According to PET-OMat-S (machine-learned potential), Mo3Nb2Si10 [Fmmm] (remark: without LO-TO splitting) has a highest zone-center phonon frequency of 396 cm⁻¹.

At the AM05 level, a (100) film of Zn2InAl2 (about 10 Å thick (on the ordered crystal's own axes), with Tl for the outermost In) shows a work function of 4.03 eV.